Formula & Space group & Method & Compression modulus [GPa] \\
\hline
RuAl$_{2}$ & #70 & DFT-r2SCAN & 184 \\
Sc$_{4}$Ta$_{2}$B$_{6}$N$_{3}$ & #164 & DFT-r2SCAN & 242 \\
Li$_{2}$MgGeSe$_{4}$ & #121 & r²SCAN+rVV10 & 39 \\
NaY$_{11}$Zr$_{3}$TcO$_{24}$ & #1 & DFT-r2SCAN & 131 \\